Simulation summary

With LAK, we obtain for SrCa2P2 (P-3m1, trigonal) a mass per unit volume of 2.64 g/cm3 and an energy above the convex hull of competing phases of -51 meV per atom. Calculations on NaBiV2O6 (I4mm, tetragonal) with r2SCAN yield a mass per unit volume of 5.58 g/cm3, an energy above the convex hull of competing phases of 41 meV per atom and an E_coh of 5.22 eV atom⁻¹. Calculations on Re4Os3B3 (P63mc, hexagonal) with r2SCAN yield a mass per unit volume of 18.93 g/cm3, an energy above the convex hull of competing phases of 165 meV per atom, an E_coh of 7.40 eV atom⁻¹ and a N(EF) of 0.48 per eV per atom. With r2SCAN, we obtain for tetragonal cobalt monoselenide a mass per unit volume of 5.74 g/cm3, an energy above the convex hull of competing phases of 86 meV per atom, an E_coh of 3.84 eV atom⁻¹ and a N(EF) of 0.46 per eV per atom. In experiments on CoSe (P63/mmc), the cohesive energy is 721 kJ/mol, or 3.74 eV per atom (heats of formation). In experiments on CoSe (phase not stated), the density is 7.65 g/cm³ (hexagonal). Calculations on SrMn3O6 (C2) with r2SCAN yield a mass per unit volume of 4.36 g/cm3 and an E_coh of 5.18 eV atom⁻¹. With r2SCAN, we obtain for TaNi5IrSi (P4/mmm, tetragonal) a mass per unit volume of 12.24 g/cm3, an energy above the convex hull of competing phases of 48 meV per atom, an E_coh of 5.80 eV atom⁻¹ and a N(EF) of 0.47 per eV per atom. With r²SCAN+rVV10, we obtain for Lu3H2O3F (P42mc) a mass per unit volume of 9.45 g/cm3, an energy above the convex hull of competing phases of 42 meV per atom and an E_coh of 6.13 eV atom⁻¹. Calculations on Li2CaC (Fm-3m) with r²SCAN+rVV10 yield a mass per unit volume of 2.31 g/cm3 and an E_coh of 2.83 eV atom⁻¹. Calculations on ZnMn2Se4 (Fd-3m, cubic) with r2SCAN yield a mass per unit volume of 5.39 g/cm3, an energy above the convex hull of competing phases of 33 meV per atom, an E_coh of 3.35 eV atom⁻¹ and a N(EF) of 0.39 per eV per atom. Calculations on NaSr2ReH6 (Fm-3m, cubic) with r2SCAN yield a mass per unit volume of 5.37 g/cm3 and an E_coh of 3.10 eV atom⁻¹. Calculations on LuCuAu2Cl6 (P-1) with r2SCAN yield a mass per unit volume of 5.48 g/cm3, an energy above the convex hull of competing phases of 86 meV per atom and an E_coh of 3.52 eV atom⁻¹. Calculations on Na2NiCoO4 (P2/m, monoclinic) with r²SCAN+U yield a mass per unit volume of 4.93 g/cm3, an energy above the convex hull of competing phases of 11 meV per atom and a N(EF) of 0.04 per eV per atom. Calculations on Mn4Co2GaGe (C2, monoclinic) with r2SCAN yield a mass per unit volume of 7.55 g/cm3, an E_coh of 3.77 eV atom⁻¹ and a N(EF) of 0.42 per eV per atom. With r2SCAN, we obtain for YScCl3 (C2/m, monoclinic) a mass per unit volume of 3.13 g/cm3, an energy above the convex hull of competing phases of 1 meV per atom and an E_coh of 4.51 eV atom⁻¹. Calculations on CuMnCrO4 (P2/m, monoclinic) with r²SCAN+U yield a mass per unit volume of 4.64 g/cm3. With r²SCAN+D4, we obtain for bismuth oxyselenide (Pnma, orthorhombic) a mass per unit volume of 8.80 g/cm3 and an energy above the convex hull of competing phases of 91 meV per atom. With r2SCAN, we obtain for RbPd2Tl (R-3m, rhombohedral) a mass per unit volume of 7.12 g/cm3, an E_coh of 2.95 eV atom⁻¹ and a N(EF) of 0.38 per eV per atom. With r2SCAN, we obtain for KCN (Cc) a mass per unit volume of 1.60 g/cm3, an energy above the convex hull of competing phases of 123 meV per atom and an E_coh of 4.79 eV atom⁻¹. In the lab, KCN (cubic, Fm-3m) shows a density of 1.52 g/cm³ (298 K). Calculations on KAlICl3 (P212121, orthorhombic) with r2SCAN yield a mass per unit volume of 2.50 g/cm3, an energy above the convex hull of competing phases of 8 meV per atom and an E_coh of 3.40 eV atom⁻¹. Calculations on perovskite CaTcO3 with r2SCAN yield a mass per unit volume of 5.33 g/cm3, an energy above the convex hull of competing phases of -56 meV per atom and an E_coh of 5.81 eV atom⁻¹. With r2SCAN, we obtain for Na2MnF4 (P4122, tetragonal) a mass per unit volume of 2.98 g/cm3, an energy above the convex hull of competing phases of 23 meV per atom and an E_coh of 4.19 eV atom⁻¹. With r²SCAN+rVV10, we obtain for Ba2SbBr (Fm-3m, cubic) a mass per unit volume of 5.53 g/cm3, an energy above the convex hull of competing phases of 60 meV per atom and an E_coh of 3.94 eV atom⁻¹. With r2SCAN, we obtain for CaPd2Cd (Cmmm, orthorhombic) (no spin) a mass per unit volume of 8.18 g/cm3, an E_coh of 3.43 eV atom⁻¹ and a N(EF) of 0.28 per eV per atom. Calculations on Li10Ge5IrO18 (C2, monoclinic) with r2SCAN yield a mass per unit volume of 4.94 g/cm3, an energy above the convex hull of competing phases of 37 meV per atom and an E_coh of 4.68 eV atom⁻¹. With PBE+D3, we obtain for NbSCl3 (C2/c, monoclinic) a mass per unit volume of 3.15 g/cm3. Calculations on Mn7Br13 (P1, triclinic) with r²SCAN+U+rVV10 yield a mass per unit volume of 4.37 g/cm3 and an energy above the convex hull of competing phases of 110 meV per atom. Calculations on FeScIrO6 (P3) with r²SCAN+U yield a mass per unit volume of 6.51 g/cm3 and an energy above the convex hull of competing phases of 75 meV per atom. With HSEsol, we obtain for KAuS (P-6m2, hexagonal) a mass per unit volume of 6.13 g/cm3 and an energy above the convex hull of competing phases of 133 meV per atom. Calculations on lithium nickel dioxide (C2/m, monoclinic) with r²SCAN+U+rVV10 yield a mass per unit volume of 5.00 g/cm3, an energy above the convex hull of competing phases of 61 meV per atom and a N(EF) of 0.22 per eV per atom. Experimentally, LiNiO2 (R-3m) has a density of 4.8 g/cm³. With PBE, we obtain for antiperovskite Mn3CuN (Pm-3m) a mass per unit volume of 7.15 g/cm3, an energy above the convex hull of competing phases of 27 meV per atom, an E_coh of 4.25 eV atom⁻¹ and a N(EF) of 0.89 per eV per atom. Calculations on antimony(V) fluoride (P63/mmc, hexagonal) with r²SCAN+rVV10 yield a mass per unit volume of 3.83 g/cm3 and an E_coh of 3.54 eV atom⁻¹. With PBE, we obtain for YScF6 (Imma, orthorhombic) a mass per unit volume of 2.22 g/cm3, an energy above the convex hull of competing phases of 26 meV per atom and an E_coh of 5.92 eV atom⁻¹.